## FrHBrCl (Pm, monoclinic)
r2SCAN with spin–orbit coupling results
valence spin splitting: 1 meV
conduction spin splitting: 0.00 meV

## Sr2Rh2Sn (C2/c)
DFT (r2SCAN) results
unscreened plasma energy of free electrons: 2.49 eV
least unscreened plasma energy over polarisations: 1.71 eV
lowest plasmon: 11.25 eV
plasmonic quality −ε1/ε2 at 633 nm: 0.14
sunlight absorbed by an opaque piece: 47 %
daylight through a 10 nm film: 29 %